When interstitial C in wurtzite AlN (P63mc) (charge 0, spin 1, about Cs symmetry, nucleus: Al with 4 N at 1.92 to 1.96 Å, 2.49 Å from the atom with the most spin) is calculated with r2SCAN on HSE06 geometries (remark: the ground state is unsure; the isotropic part lacks core polarization), the isotropic ²⁷Al hyperfine coupling a is -3.41 MHz and the axial ²⁷Al hyperfine coupling b (A∥ = a + 2b) is 1.67 MHz.
We ran r2SCAN on HSE06 geometries on a substitutional zinc impurity at the aluminum site (ZnAl) in α-alumina (R-3c, No. 167) (charge 0, spin 1/2, about C1 symmetry, nucleus: Al with 6 O at 1.85 to 1.96 Å, 1.89 Å from the atom with the most spin) (remark: the isotropic part lacks core polarization) and found that its isotropic ²⁷Al hyperfine coupling a is -9.49 MHz and its axial ²⁷Al hyperfine coupling b (A∥ = a + 2b) is 0.33 MHz.